thortveitite-type Yb2Si2O7, N_{O} center (site 1 of 3), dopant: N, 4.76% by DFT-PBEsol -> density of states within about 0.4 eV of the Fermi energy 2.855 states/eV per atom
Ti2RhGa3 (space group #194) by DFT (LDA) -> density of states within about 0.4 eV of the Fermi energy 0.613 states/eV per atom
Chevrel-phase Mo6BiSe8 by HSE12 -> density of states within about 0.4 eV of the Fermi energy 0.279 states/eV per atom
Ir7Cu (space group #225), Li_{Cu} center, sublattice concentration 1/4 by DFT-HSE06 -> density of states within about 0.4 eV of the Fermi energy 0.758 states/eV per atom
MgFeRhPt (space group #216), Ag_{Rh} center, sublattice concentration 1/8 by DFT-PBEsol -> density of states within about 0.4 eV of the Fermi energy 0.861 states/eV per atom, spin polarization near EF -70.54 %, largest atomic spin magnetic moment 3.226 Bohr magnetons
Sc2ZrGa9 (space group P4/mmm) by DFT-PBEsol -> density of states within about 0.4 eV of the Fermi energy 0.355 states/eV per atom
U2Pt2In (space group P4/mbm), Cd substituting for In, 25% Cd by DFT (LDA) (remark: not the ground state) -> density of states within about 0.4 eV of the Fermi energy 2.576 states/eV per atom, spin polarization near EF 59.99 %, total spin magnetic moment of the cell 12.59 Bohr magnetons, largest atomic spin magnetic moment 1.421 Bohr magnetons
Zr4GeP2 (space group #11) by r2SCAN+rVV10 -> density of states within about 0.4 eV of the Fermi energy 0.445 states/eV per atom
MnRh2In (space group #123), Pb_{In} center, biaxial ε∥ = -1% on (001), doping level 1/8 by DFT-PBEsol -> density of states within about 0.4 eV of the Fermi energy 0.598 states/eV per atom, spin polarization near EF 59.97 %, total spin magnetic moment of the cell 34.81 Bohr magnetons, largest atomic spin magnetic moment 3.587 Bohr magnetons
TiTe5 (space group #63) by r2SCAN+D3(BJ) (remark: doubtful) -> density of states within about 0.4 eV of the Fermi energy 0.228 states/eV per atom
Pt2Si (space group #139), Cd_{Si} center, sublattice concentration 1/8 by DFT-r2SCAN (remark: doubtful: the cell's symmetry or starting geometry may have kept it from a lower structure) -> density of states within about 0.4 eV of the Fermi energy 0.347 states/eV per atom
Ag12Zn3Al (space group #123) by r2SCAN+D4 -> density of states within about 0.4 eV of the Fermi energy 0.280 states/eV per atom
V6WGe (space group #38) by BEEF-vdW -> density of states within about 0.4 eV of the Fermi energy 1.046 states/eV per atom
Hf8Ga2C3N3 (space group P-3m1), neutral Hf vacancy (next to 3 N), 48-atom cell by DFT-PBEsol -> density of states within about 0.4 eV of the Fermi energy 0.260 states/eV per atom
cubic Laves phase TiCr2, Mn_{Cr} center, sublattice concentration 1/16 by DFT-r2SCAN -> density of states within about 0.4 eV of the Fermi energy 0.585 states/eV per atom
Sc10Ge3Te3 (space group #189) by r2SCAN+D3(BJ)-ATM -> density of states within about 0.4 eV of the Fermi energy 0.735 states/eV per atom